Simulation summary

compound; symmetry; system; functional; remark; result
Sr2Ca2As2S; I4/mmm; -; DFT (PBEsol); -; "hole effective mass mh* harmonically averaged over directions 0.319 mₑ; G_Hill 20.42 GPa; E_Hill 53.05 GPa; stiffness matrix element C11 110.2 GPa; stiffness matrix element C12 5.21 GPa"
tetragonal SrLu₂S₂H₄; I4/mmm; ε_[100] = -0.5%, uniaxial; DFT (PBEsol); -; "total energy per atom referenced to zero strain 0.162 meV/atom; uniaxial stress (tension positive) -0.739 GPa"
tetragonal ZrNbSn; I4/mmm; (110) biaxial strain, ε∥ = +3%, ε⊥ = 0; WC; -; density of electronic states g(E) within roughly 0.2 eV on either side of the Fermi level 0.631 states/eV per atom
hexagonal HfVCS; P-6m2; using the HfNbCS cell parameters; vdW-DF2; -; density of electronic states g(E) within roughly 0.2 eV on either side of the Fermi level 0.605 states/eV per atom
monoclinic Sn₃SSe₂; C2/c; using the Pb₃SSe₂ cell parameters; PET-OMat-S (machine-learned potential); without LO-TO splitting; highest phonon wavenumber at q = 0 (without LO–TO splitting) 151 1/cm
rhombohedral H₄PbNCl₃; R3; at p = 12 GPa; DFT (r2SCAN); -; "lowest q = 0 optical phonon frequency ν_opt (minus sign if imaginary) 75.23 1/cm; mean clamped-ion dielectric constant 4.032; long-wavelength refractive index n∞ averaged over polarisation directions 2.008; refractive index difference ne − no -0.078"
cubic Laves phase YbCo₂; -; biaxially strained by +2% in the (001) plane; PBEsol+SOC; 4f moments left out; "density of electronic states g(E) within roughly 0.2 eV on either side of the Fermi level 1.362 states/eV per atom; largest on-site spin moment 1.367 Bohr magnetons; maximum on-site orbital magnetic moment (absolute value) 0.107 Bohr magnetons"
RbAgPbF6; P312; -; hybrid DFT (HSE06); -; electron band mass 0.89 mₑ
tetragonal InGaAl₂Sb₄; P-4m2; -; DFT (r2SCAN); -; electron band mass 0.13 mₑ
monoclinic PbC₂Si₅; Cm; -; DFT (LDA); -; density of electronic states g(E) within roughly 0.2 eV on either side of the Fermi level 0.279 states/eV per atom
tetragonal Ta₅Rh; P4/mmm; -; DFT (PBEsol); without LO-TO splitting; highest phonon wavenumber at q = 0 (without LO–TO splitting) 187 1/cm
ScGa3Al2N6; P-4m2; -; DFT (r2SCAN); -; hole effective mass mh* harmonically averaged over directions 0.784 mₑ
monoclinic YLu₃Sb₂Se₂; Cm; using the YLu₃Sb₂Te₂ cell parameters; DFT (PBEsol); without LO-TO splitting; highest phonon wavenumber at q = 0 (without LO–TO splitting) 155 1/cm
tetragonal Nb₂MoPt; P4/mmm; -; r2SCAN-L; -; atomic volume 16.9 Å^3/atom
tetragonal Ta₄Au; I4/m; -; DFT (PBEsol); -; calculated VBM–CBM gap 0.00 eV
Fr3CsAt4; Im-3m; -; r2SCAN+D3(BJ)-ATM; -; "mean clamped-ion dielectric constant 3.544; long-wavelength refractive index n∞ averaged over polarisation directions 1.883; refractive index difference ne − no 0.000"